crystal	symmetry	case	functional	remark	result
adsorbed cyclo-C(CH2)CHCHCHCH on the (211) surface of iridium	-	-	r²SCAN+rVV10//rev-vdW-DF2	the same calculation in rev-vdW-DF2 missed its lab check	binding energy to the surface (negative if bound) -4.59 eV; reaction energy of formation from gaseous CH4 and gaseous H2 4.25 eV
bare Ru(0001) slab	-	inhibitor layer of pyridine (bound by pyridine → pyridine*), 1.57 nm² cell	RPBE//r²SCAN+rVV10	r2SCAN+rVV10 missed its lab check on layers' densities and losses	incremental reaction energy per molecule from 0 to 0.6 molecules per nm² -0.68 eV; incremental reaction energy per molecule from 0.6 to 1.3 molecules per nm² -0.44 eV; incremental reaction energy per molecule from 1.3 to 1.9 molecules per nm² -0.21 eV; incremental reaction energy per molecule from 1.9 to 2.5 molecules per nm² 0.25 eV; incremental reaction energy per molecule from 2.5 to 3.2 molecules per nm² 0.04 eV
an isolated pair of neutral F and Re atoms	-	lowest electronic state found, relative to the separate atoms	scalar-relativistic r²SCAN	not checked against measurements	interatomic potential at 0.5 Å 984.0 eV; interatomic potential at 0.6 Å 531.6 eV; interatomic potential at 0.7 Å 293.0 eV
aqueous Si(NH2)2F-N(SiH3)2	-	before any attack on the bond shown by the dash	B3LYP-D4/C-PCM	-	d(Si–N) for the bond to the leaving group 1.726 Å
the gas-phase dissociative electron attachment e⁻ + OsH3 → OsH2 + H⁻	-	-	r²SCAN-D4//ωB97X-D3(BJ)	not checked against measurements	thermodynamic threshold (T = 0 K) 2.36 eV
hexagonal ordered Mg0.75Hg0.25	P6_3/mmc	r2SCAN structure	hybrid DFT (HSE06)	-	ρλ along the a axis at constant λ 18.1 ×10⁻¹⁶ Ω m²; ρ₀λ product along c (constant mean free path approximation) 25.3 ×10⁻¹⁶ Ω m²; ρ0λ from the directionally averaged conductivity in the constant-mean-free-path approximation 20.0 ×10⁻¹⁶ Ω m²
phosphosilicate glass with one P to eight Si (modelled as Si32P4O74)	-	reaction P=O + HF → P(F)-OH of one molecule with one P=O bond, at one 1.45 Å bond picked for a low transition state, with the attacked P bonded to 4 O, and the double bond's O to 1 P	PBE0-D3(BJ) on r²SCAN+rVV10 geometries	not checked against measurements; the glass is a bond-switching model	reactant complex energy with respect to the isolated molecule and the empty glass -0.47 eV
Si–C scission (cluster: Si(OSiH3)3-CH3, model for: low-k OSG, etchant: HF, solvent: water)	-	3 further explicit waters, etchant at 1 mol/L, direct path with no adduct	ωB97M-V/SMD//B3LYP-D4	this method missed its lab check; the change with temperature is unreliable	free energy of activation ΔG_act (80 °C, max. rise from reactants or any prior minimum) 186.0 kJ mol⁻¹; decadic logarithm of the Eyring–Polanyi rate per bond in s⁻¹ at 80 °C with etchant at 1 mol dm⁻³ -14.6
elementary step *CH2C(O)CHC(CH2)O → *CH2CCHC(CH2)O + *O over Sc/Si-terminated ScSi(010) (lattice parameters ordered c < a < b)	-	-	optB88-vdW//rev-vdW-DF2	not checked against measurements; the program warned about an electronic state	ΔEr (each adsorbed species calculated separately) -0.01 eV
fcc Cu symmetric tilt Σ5 (210)/[001] GB with Pd solute	-	substituting for Cu 2.6 Å from the boundary plane, one solute atom per 0.86 nm²	DFT (r2SCAN)	this method missed its lab check	segregation energy relative to a substitutional site in bulk Cu (negative = favorable segregation) 0.01 eV
Na–Bi pair (neutral atoms, isolated)	-	lowest electronic state found, relative to the separate atoms	scalar-relativistic ωB97M-V	not checked against measurements	interatomic potential at 0.6 Å 785.0 eV; interatomic potential at 0.7 Å 471.3 eV; interatomic potential at 0.8 Å 297.9 eV
N2H4/fluorinated α-Al2O3(0001) (15.3 bridging F nm⁻²)	-	coverage 0.73 per nm², intact	HSE06-D3//r²SCAN+rVV10	not checked against measurements	ΔE_ads (negative means binding) -0.26 eV
Cl ligand loss on Al/Co-terminated CoAl(110) (Al(N(CH3)2)Cl2* → Al(N(CH3)2)Cl* + Cl*)	-	-	harmonic transition-state theory on r²SCAN+rVV10//rev-vdW-DF2	the same calculation in rev-vdW-DF2 missed its lab check on barriers; the slab's lower magnetic state isn't used	log10 of the forward rate coefficient in s⁻¹ at 200 °C 12.1; log10 of the forward rate coefficient in s⁻¹ at 300 °C 12.2; log10 of the forward rate coefficient in s⁻¹ at 400 °C 12.3; log10 of the reverse rate constant in s⁻¹ at 300 °C, per site at unit coverages 9.4; common logarithm of the reaction probability per molecule striking the surface from the gas at 300 °C 0.0
non-crystalline In-Zn oxide of metal composition In:Zn = 1:3	-	In atom (bonded to 5 O; to 6 O without the defect; 2.81 Å from the defect) at an O vacancy (charge +2; the missing O was bonded to 2 In and 2 Zn; nearest metals In at 1.6 Å, Zn at 2.8 Å, In at 2.8 Å, Zn at 3.2 Å and Zn at 3.2 Å)	DFT (r2SCAN)	such values missed their lab check, which had only other elements; a learned potential made the glass; includes a lasting rearrangement of the glass	nuclear quadrupole interaction constant C_Q(¹¹⁵In) -153 MHz; quadrupolar asymmetry parameter ηQ 0.54
[Ni(C3H2O4)(H2O)4] species in an aqueous medium	-	octahedral, triplet, ligand bound by 2 carboxyl O; ligand, in any protonation state: malonate	B3LYP-D4/C-PCM with no outer waters	-	O-H bond distance (most positive H) 0.971 Å; ZPE 401.1 kJ mol⁻¹; coordination number of Ni 6
α-As2Te3	C2/m	interstitial Li, with the pure elements as reservoirs	hybrid DFT (HSE06)	a lower state may be missing; not checked against measurements	formation energy with the Fermi level at midgap -1.21 eV; q minimizing the formation energy E_f(q) at EF = Eg/2 above the VBM 1 e; charge-state +1 formation energy (EF at the VB maximum) -1.59 eV
HfSi	Pnma	off-center Cl on Si's site	DFT-PBEsol	not checked against measurements	relative formation energy of Cl (most stable site = 0) under extreme Hf-rich conditions, at which a native defect forms at no energy cost 0.00 eV; relative formation energy of Cl (most stable site = 0) under extreme Si-rich conditions, at which a native defect forms at no energy cost 1.46 eV; formation energy relative to the most stable Cl site, at the midpoint of the chemical potential range 0.00 eV
Rh(acac)(cod) adsorbed on Rh(211)	-	acac: acetylacetonate, cod: 1,5-cyclooctadiene	rev-vdW-DF2	this method missed its lab check on binding energies	G_ads (harmonic), 10 Pa, 200 °C -1.47 eV; G_ads (harmonic), 10 Pa, 300 °C -1.14 eV; G_ads (harmonic), 10 Pa, 400 °C -0.82 eV
HfCl4 on GaN(0001) where each top Ga atom carries either OH (three in four) or H2O (one in four)	-	coverage 0.95 per nm², intact	r²SCAN+rVV10	not checked against measurements; the slab has an unscreened polarization field; the surface is metastable, as it has a lower form; a bond of the surface opens	ΔE_ads (negative means binding) -2.25 eV
diamond cubic silicon	-	boron–aluminum complex (B_Si–Al_Si), in its lowest form at each charge	DD-r²SCAN	-	relaxation volume for q = -1, EF at the VBM -11.8 Å³; relaxation volume at charge -1, Fermi level at the bottom of the conduction band -9.0 Å³; linear strain dependence of the formation energy under in-plane biaxial tension on (001), defect charge -1, Fermi level pinned at the valence band edge 92 meV/%; lowest slope of formation energy vs. tensile strain among defect orientations, uniaxial stress along [110], charge -1, Fermi level at the valence band maximum 24 meV/%; max ∂E_form/∂ε for [110] uniaxial stress, tension positive, maximum taken over orientations, charge state q = -1, εF = VBM 62 meV/%
aqueous cleavage of the Si-C bond of Si(OH)3-C≡CH (a cluster model of a low-k film, as made or after a plasma) by water	-	3 further explicit waters, in pure water, an alternative to the lowest path found, associative path	ωB97M-V/C-PCM//B3LYP-D4	this method missed its lab check	free energy of activation ΔG_act (25 °C, max. rise from reactants or any prior minimum) 114.2 kJ mol⁻¹
amorphous SiO2 with one OH group to six Si (modelled as Si36O75H6)	-	one NH3 molecule, at one cell's lowest site, centred 2.4 Å from the nearest atom of the undisturbed glass, closest contact N to H 1.62 Å, at rest	r²SCAN+rVV10	the glass is a bond-switching model	ω_harm of the guest (7th highest mode, fixed host) 490 cm⁻¹; ω_harm of the guest (8th highest mode, fixed host) 470 cm⁻¹; ω_harm of the guest (9th highest mode, fixed host) 250 cm⁻¹; ω_harm of the guest (10th highest mode, fixed host) 190 cm⁻¹; ω_harm of the guest (11th highest mode, fixed host) 160 cm⁻¹; ω_harm of the guest (12th highest mode, fixed host) 130 cm⁻¹
(0001) face of 4H-SiC with a single hydrogen atom on every outermost silicon	-	reaction Si-H* + RuCp2 → Si-Ru(C5H5)* + CpH (RuCp2 = bis(cyclopentadienyl)ruthenium), 0.98 nm² cell	r²SCAN+rVV10	this method missed its lab check on barriers; a higher saddle may lie on the way; on the hexagonally stacked one of this polytype's two terraces	activation barrier from the adsorbed state 3.10 eV; transition-state energy referenced to the reactants at infinite separation 2.70 eV
wurtzite AlN alloyed with Mg and Zr at 12.5% and 12.5% of the cation sites, respectively	-	stress-free, one quasi-random Al36Mg6Zr6N48 cell	r²SCAN+rVV10	this method missed its lab check	εxx^∞ (x ⊥ c) 4.75; high-frequency dielectric constant parallel to the c axis 5.00
cubic molybdenum	Im-3m	free-standing (100) nanofilm (thickness 1.1 nm), 7 atomic layers, with 10.1 Cl atoms/nm² adsorbed in an ordered layer on the top face, 300 K, current along [001]	PBEsol on rescaled r²SCAN geometries	not checked against measurements; the adsorbed atoms are so close that they probably repel and overlap; for the clean film: functionals differ widely on its moments	ballistic conductance ratio G/G_clean (same crystallographic direction) 0.810
Pd3B	Pnma	r2SCAN structure, axes c < a < b	r²SCAN + Boltzmann transport with a constant mean free path	this method missed its lab check; the bands' parts of the mean Hall coefficient nearly cancel, so unequal scattering could change even its sign	apparent charge-carrier density from the modulus of the mean Hall constant at 295 K 5.21 ×10²² cm⁻³; carrier Hall mobility normalised to a mean free path of 1 nm at 295 K 0.915 cm2/V·s
methylated amorphous SiO2 (a model of SiOCH), with 2.8 Si-CH3 and 1.4 OH per nm²	-	reaction C-H* + RuO4 → C-(RuO4·H)* at a full inhibitor layer of butyltrihydroxysilane (bound by Si(nBu)(OH)3 → SiC4H11O3* + H*; 2.8 per nm²), 1.45 nm² cell	r²SCAN+rVV10	not checked against measurements; one patch of a glass that a learned potential made; the slab may have a lower form	ΔE, separated reactants → adsorbed products -0.85 eV
rock-salt titanium nitride	-	-	rev-vdW-DF2	not checked against measurements	heat of formation at 298 K from solid titanium and N2 gas at 1 bar, with harmonic phonons -1.909 eV atom⁻¹
an isolated pair of neutral Be and Rb atoms	-	lowest electronic state found, head-on collision, by centre-of-mass energy	scalar-relativistic ωB97M-V	not checked against measurements	apsis of the collision at 1 eV 2.454 Å; apsis of the collision at 3 eV 1.965 Å; apsis of the collision at 10 eV 1.436 Å; apsis of the collision at 30 eV 1.103 Å; apsis of the collision at 100 eV 0.787 Å; apsis of the collision at 300 eV 0.539 Å
aqueous oxidation of the Si-Si bond of SiF-Si at a corner of a ten-atom cage cut from silicon and capped with H, as on a (111) face (a cluster model of silicon) by peracetic acid	-	3 further explicit waters, etchant at 1 mol/L, multistep oxidation	r²SCAN-D4/SMD//B3LYP-D4	this method missed its lab check	free energy of activation ΔG_act (25 °C, max. rise from reactants or any prior minimum) 62.8 kJ mol⁻¹; decadic logarithm of the Eyring–Polanyi rate per bond in s⁻¹ at 25 °C with etchant at 1 mol dm⁻³ 1.8
five-coordinate site of ScF3(100)	-	reaction Sc* + F* + CH3OH(g) → Sc(OCH3)* + HF(g) at a top Sc atom (originally bonded to 5 F), 1.62 nm² cell	rev-vdW-DF2//r²SCAN+rVV10	not checked against measurements	reaction energy of the ligand's uptake 0.34 eV
w-aluminum nitride	-	arsenic on the aluminum site (As_Al), charge +1, spin 1/2, about Cs symmetry, nucleus: Al with 4 N at 1.88 to 1.90 Å, 4.68 Å from the atom with the most spin, mean of 2 alike	PBEsol on HSE06 geometries	this charge is never the stable one	aluminum-27 nuclear quadrupole coupling eQV_zz/h 1.87 MHz; net unpaired spin inside the atomic Voronoi polyhedron 0.003 electrons